| formula | case | functional | remark | result |
|---|---|---|---|---|
| CHCHCHC adsorbed on Ni/Si-terminated NiSi(010) (axes b < a < c) | - | r²SCAN+rVV10//rev-vdW-DF2 | the same calculation in rev-vdW-DF2 missed its lab check; the surface itself rearranges | formation energy (against CH4(g) and H2(g)) 4.17 eV |
| freestanding (112)-oriented tetragonal HfO2 (P42/nmc) thin film with a thickness of 8 cation layers | indexed on a 3.6 × 3.6 × 5.2 Å cell, 2×1 cell, bare | r²SCAN+rVV10 | not checked against measurements; it may have no barrier to the lower form; only metastable | mean cation Bader charge in cation layer 1 (counted from the surface, mean of both faces) 2.59 e; mean cation Bader charge in cation layer 2 (counted from the surface, mean of both faces) 2.63 e; mean cation Bader charge in cation layer 3 (counted from the surface, mean of both faces) 2.68 e; mean cation Bader charge in cation layer 4 (counted from the surface, mean of both faces) 2.67 e |
| amorphous Al2O3 with 7.2×10¹⁴ OH/cm² | reaction MoCl5 → MoCl4* + Cl* at a full inhibitor layer of HCOOH (bound by HCOOH + OH* → CHO2* + H2O; 4.5 per nm²), less one molecule per cell,, 1.11 nm² cell | optB88-vdW//r²SCAN+rVV10 | not checked against measurements; one patch of a glass that a learned potential made; the slab has a lower form | reaction energy (from the separated reactants to the adsorbed products) 0.24 eV |
| gas-phase oxidative addition Mo(CH2CHCH2)Cp(CO) + SiH2Cl2 → MoH(CH2CHCH2)(SiHCl2)Cp(CO) | - | ωB97X-D3(BJ) | - | Hirshfeld charge on the Mo in the first reactant 0.43 e; Si-H distance (reacting bond in the second reactant) 1.47 Å; Si-H Mayer bond order (reacting bond in the second reactant) 0.94; Hirshfeld charge on the Si in the second reactant 0.35 e |
| Cu_i in amorphous Ta40W35Si25 | relaxed from the largest voids, mean over sites | PBEsol on r²SCAN geometries | not checked against measurements; a learned potential made the glass; the glass settled further at some sites | solution energy (against bulk Cu) 0.33 eV |
| gaseous Fe(CO)3(OH2) | name: aquatricarbonyliron | ωB97M-V//ωB97X-D3(BJ) | a ground state's spin is unsure | Fe 3d share of the extra electron's orbital in the fragmented anion 43 %; C 2p share of the extra electron's orbital in the fragmented anion 30 %; O 2p share of the extra electron's orbital in the fragmented anion 19 %; share of the extra electron's orbital in the fragmented anion that lies outside the free atoms' occupied shells 5 %; root-mean-square radius of the extra electron's orbital in the fragmented anion 1.7 Å |
| SiH4 adsorbate on Si(111) with a complete Si–F termination layer | coverage 0.87 per nm², intact | r²SCAN+rVV10 | an idealized termination | shortest nonbonded distance from adsorbate Si to surface F 3.25 Å; largest change in Si-H bond length on adsorption 0.000 Å |
| gaseous cyclo[C(CH3)CH2CH2CHCHCH] | - | PBE0-D3(BJ) | - | dipole moment 0.73 D; HOMO energy -5.91 eV; calculated HOMO-LUMO gap 5.31 eV; zero-point energy 394.9 kJ/mol; standard entropy at 298 K 339 J/(mol K) |